crystal; space group; system; theory; remark; substitution energy [eV]
Zn2CuPdBa4; P-6m2, no. 187; Ga dopant on a Zn site (Ga_Zn) (next to 3 Pd), 1 in 8; DFT-PBEsol; -; -0.43
L12 PdCu3; Pm-3m; Ru substituting for Pd, 1 in 8; DFT-PBEsol; -; 1.79
Cu2SnTe3; Cm; Zn substituting for Cu, 1 in 10; DFT (LDA); doubtful: it includes the strain energy of another functional's geometry; -0.16
InAl5; P4/mmm; Si substituting for Al (site 1 of 3), 1 in 20; DFT-r2SCAN; doubtful; 0.45
Ti10Si7; P-31m, no. 162; As dopant on a Si site (As_Si) (12-fold site), 1 in 14; DFT-PBEsol; -; -0.56
Ba3LaTa2O9; P-3m1; Sb substituting for Ta, 1 in 6; r2SCAN-L; doubtful: it includes the strain energy of another functional's geometry; 2.87
PdIr2Y3; C2/m, no. 12; Pt dopant on a Pd site (Pt_Pd), 1 in 4; DFT-HSE06; -; -0.51
monoclinic LaTaO4; P21/c; Nb substituting for Ta, 1 in 4; DFT-HSE06; doubtful: it includes the strain energy of another functional's geometry; 0.61
ScAg2ZnF7; Imm2; Cu substituting for Zn, 1 in 4; DFT-HSE06; -; 1.95
AlGa7N5P3; P3m1, no. 156; O dopant on a N site (O_N) (site 5 of 5), 1 in 15; DFT-PBEsol; -; -1.26
HfCaLi2F8; I-4, no. 82; Zn dopant on a Li site (Zn_Li) (site 2 of 2), 1 in 4; DFT (LDA); doubtful: it includes the strain energy of another functional's geometry; 5.49
Al2In3N3P2; Cm, no. 8; Zn dopant on an In site (Zn_In) (site 2 of 3), 1 in 9; DFT-PBEsol; -; 0.01